Simulation summary

Compound & Case & Theory & Remark & Dopant site energy relative to the mid-film position (negative = more stable) [eV per Al] \\
\hline
a free-standing (111) film of 6 cation layers cut from polar orthorhombic (Pca21) HfO2 & polar axis c, 1×2 cell, with 2 × (OH⁻ added on the positive face and H⁺ added on the negative face), doped with 2 Al for Hf and 1 O vacancy per 90 Å² cell, dopants in the outermost cation layer at the polarization's positive face & r2SCAN on r2SCAN+rVV10 geometries & the same calculation in r2SCAN+rVV10 missed its lab check; includes a lasting rearrangement of the host & -1.331 \\
free-standing ZrO$_2$ slab (parent phase: polar orthorhombic Pca21, orientation: (111), cation layers: 6) & polar c axis, 1×2 cell, 2 OH⁻ on the P+ face and 2 H⁺ on the P− face, 2 Al_Zr + 1 V_O per 92 Å² cell, Al in the outermost cation layer of the P− face & PBEsol on r2SCAN+rVV10 geometries & the same calculation in r2SCAN+rVV10 missed its lab check; includes a lasting rearrangement of the host & -1.015 \\